an O vacancy holding one H in amorphous Ga-Zn oxide (Ga:Zn = 1:5), mean over sites by DD-PBE0 + transition-state theory with r2SCAN prefactors (remark: a learned potential made the glass; not checked against measurements) => base-10 logarithm of the transition-state-theory rate (per second) of the lowest-barrier H hop between metal neighbors, q = +1, 100 °C -6.2, base-10 logarithm of the transition-state-theory rate (per second) of the lowest-barrier H hop between metal neighbors, q = +1, 250 °C -0.6, base-10 logarithm of the transition-state-theory rate (per second) of the lowest-barrier H hop between metal neighbors, q = +1, 400 °C 2.6
interstitial H in loosely packed, low-density amorphous InGaZnO4 (5.24 g/cm³), site-averaged by DD-PBE0 + transition-state theory with r2SCAN prefactors (remark: a learned potential made the glass; not checked against measurements; in r2SCAN it would probably ionise first at some sites; a larger cell would probably lower r2SCAN's barrier at some sites) => base-10 logarithm of the transition-state-theory rate (per second) for metal-bound H to hydroxyl conversion over the lowest barrier, q = -1, 100 °C -2.3, base-10 logarithm of the transition-state-theory rate (per second) for metal-bound H to hydroxyl conversion over the lowest barrier, q = -1, 250 °C 2.1, base-10 logarithm of the transition-state-theory rate (per second) for metal-bound H to hydroxyl conversion over the lowest barrier, q = -1, 400 °C 4.7
an O vacancy in amorphous In2O3, mean over sites by DD-PBE0 + transition-state theory with r2SCAN prefactors (remark: a learned potential made the glass; not checked against measurements) => log10 of the vacancy hop rate (s⁻¹), lowest-barrier hop, charge state +2, 100 °C 4.5, log10 of the vacancy hop rate (s⁻¹), lowest-barrier hop, charge state +2, 250 °C 6.8, log10 of the vacancy hop rate (s⁻¹), lowest-barrier hop, charge state +2, 400 °C 8.1
interstitial H2 molecule in 3:1:2 amorphous In-Ga-Zn oxide (ratio In:Ga:Zn), mean over sites next to voids by HSE06 + transition-state theory with r2SCAN prefactors (remark: a learned potential made the glass; not checked against measurements) => lg of the lowest-barrier H2 → metal–H + hydroxyl rate in s⁻¹, 0 charge state, 100 °C 5.0, lg of the lowest-barrier H2 → metal–H + hydroxyl rate in s⁻¹, 0 charge state, 250 °C 6.9, lg of the lowest-barrier H2 → metal–H + hydroxyl rate in s⁻¹, 0 charge state, 400 °C 8.0
O vacancy with two H inside, in amorphous InGaZnO (cation ratio In:Ga:Zn = 10:1:1), site-averaged by HSE06 (relaxed in HSE06) + transition-state theory with r2SCAN prefactors (remark: a learned potential made the glass; not checked against measurements; in r2SCAN it would probably ionise first at some sites; a larger cell would probably lower r2SCAN's barrier at most sites) => log10 of the per-second rate, lowest barrier, for 2 M–H → M–H + hydroxyl at charge 0 and 100 °C -5.2, log10 of the per-second rate, lowest barrier, for 2 M–H → M–H + hydroxyl at charge 0 and 250 °C 0.1, log10 of the per-second rate, lowest barrier, for 2 M–H → M–H + hydroxyl at charge 0 and 400 °C 3.1
interstitial H in amorphous In-Ga-Zn oxide (In:Ga:Zn = 1:1:2), mean over sites by r2SCAN + transition-state theory (remark: a learned potential made the glass; not checked against measurements) => log₁₀ Γ (Γ in s⁻¹), minimum-barrier O-to-O proton hop, charge +1, T = 100 °C 4.8, log₁₀ Γ (Γ in s⁻¹), minimum-barrier O-to-O proton hop, charge +1, T = 250 °C 7.1, log₁₀ Γ (Γ in s⁻¹), minimum-barrier O-to-O proton hop, charge +1, T = 400 °C 8.3
H interstitial in amorphous In-Zn-O (In:Zn = 1:5), site-averaged by HSE06 + transition-state theory with r2SCAN prefactors (remark: a learned potential made the glass; not checked against measurements) => log₁₀ Γ (Γ in s⁻¹), minimum-barrier O-to-O proton hop, charge +1, T = 100 °C 5.2, log₁₀ Γ (Γ in s⁻¹), minimum-barrier O-to-O proton hop, charge +1, T = 250 °C 7.5, log₁₀ Γ (Γ in s⁻¹), minimum-barrier O-to-O proton hop, charge +1, T = 400 °C 8.8
O vacancy capturing one H in amorphous In-Zn-O (In:Zn = 1:2), site-averaged by r2SCAN + transition-state theory (remark: a learned potential made the glass; not checked against measurements; in r2SCAN it would probably ionise first at some sites) => base-10 logarithm of the transition-state-theory rate (per second) of the lowest-barrier H hop between metal neighbors, q = +1, 100 °C -8.0, base-10 logarithm of the transition-state-theory rate (per second) of the lowest-barrier H hop between metal neighbors, q = +1, 250 °C -1.8, base-10 logarithm of the transition-state-theory rate (per second) of the lowest-barrier H hop between metal neighbors, q = +1, 400 °C 1.6
H interstitial in amorphous In-Ga-O (In:Ga = 2:1), site-averaged by DD-PBE0 + transition-state theory with r2SCAN prefactors (remark: a learned potential made the glass; not checked against measurements; only 10 of 32 sites gave a value; in r2SCAN it would probably ionise first at some sites; a larger cell would probably lower r2SCAN's barrier at most sites) => base-10 logarithm of the transition-state-theory rate (per second) for metal-bound H to hydroxyl conversion over the lowest barrier, q = -1, 100 °C -2.8, base-10 logarithm of the transition-state-theory rate (per second) for metal-bound H to hydroxyl conversion over the lowest barrier, q = -1, 250 °C 1.9, base-10 logarithm of the transition-state-theory rate (per second) for metal-bound H to hydroxyl conversion over the lowest barrier, q = -1, 400 °C 4.5
interstitial molecular H2 in amorphous indium zinc oxide (In:Zn = 1:3), mean over sites next to voids by r2SCAN + transition-state theory (remark: a learned potential made the glass; not checked against measurements) => lg of the lowest-barrier H2 → metal–H + hydroxyl rate in s⁻¹, 0 charge state, 100 °C 7.9, lg of the lowest-barrier H2 → metal–H + hydroxyl rate in s⁻¹, 0 charge state, 250 °C 9.1, lg of the lowest-barrier H2 → metal–H + hydroxyl rate in s⁻¹, 0 charge state, 400 °C 9.8
O vacancy with two H inside, in amorphous InGaZnO (cation ratio In:Ga:Zn = 1:3:6), site-averaged by HSE06 (relaxed in HSE06) + transition-state theory with r2SCAN prefactors (remark: a learned potential made the glass; not checked against measurements) => log10 of the per-second rate, lowest barrier, for 2 M–H → M–H + hydroxyl at charge 0 and 100 °C -1.7, log10 of the per-second rate, lowest barrier, for 2 M–H → M–H + hydroxyl at charge 0 and 250 °C 2.5, log10 of the per-second rate, lowest barrier, for 2 M–H → M–H + hydroxyl at charge 0 and 400 °C 4.9
H interstitial in amorphous In-Ga-O (In:Ga = 1:1), site-averaged by DD-PBE0 + transition-state theory with r2SCAN prefactors (remark: a learned potential made the glass; not checked against measurements; in r2SCAN it would probably ionise first at some sites) => base-10 logarithm of the transition-state-theory rate (per second) of the lowest-barrier H hop between metal neighbors, q = -1, 100 °C 2.1, base-10 logarithm of the transition-state-theory rate (per second) of the lowest-barrier H hop between metal neighbors, q = -1, 250 °C 5.2, base-10 logarithm of the transition-state-theory rate (per second) of the lowest-barrier H hop between metal neighbors, q = -1, 400 °C 7.0